DFT results

optB88-vdW//rev-vdW-DF2 run on surface-bound CH₃CH(CH₃)NCH on silicon-terminated CoSi₂(111) (remark: the same calculation in rev-vdW-DF2 missed its lab check) finished: formation energy E_f with respect to gaseous CH₄, NH₃ and H₂ = 2.79 eV
rev-vdW-DF2 run on NH2 adsorbed on Ru(0001) precovered with 5.9 N per nm², 1.02 nm² cell (remark: this method missed its lab check on clean surfaces) finished: formation energy w.r.t. NH₃(g) + H₂(g) = -0.57 eV, change in E_ads with respect to the pristine surface (positive = less strongly bound) = 0.18 eV